{"compound": "monoclinic HfO2", "space_group": "P21/c", "system": "N on O's site next to Si on Hf's site", "method": "hybrid DFT (HSE06)", "remark": "N_O–Si_Hf(+4) has rearranged away from the named sites", "pair binding energy (positive = bound) for N_O⁴⁺ + Si_Hf⁰ → (N_O-Si_Hf)⁴⁺ [eV]": 2.54}